We ran r2SCAN on tetragonal yttrium rhodium selenide (Y4RhSe3) (space group I4/mmm) and found that its energy of formation is -1.68 eV/atom.